Task: estimate the r2SCAN+rVV10 result for a F_S center in ordered GeSe0.25S0.75 (P-1) (alloy with ordered site occupancy, 2i crystallographic site with 3 adjacent germanium atoms, 2.44 Å away on average).
Answer: Bader charge of the F atom in charge state +1 -0.77 e and Bader charge of the F atom in charge state -1 -0.79 e

Q: What does r²SCAN give for F on O's site in Zn2SnO4 (P4122) (on the 8d site with 3 Zn + 1 Sn neighbours at a mean 2.04 Å)?
A: The Bader charge of the F atom in charge state +1 is -0.80 e.